Simulation summary

O3 Sn2 Zn1, 2D slab, ε_biax = +4% in plane / GGA-PBE / theoretical E_gap: 2.1 eV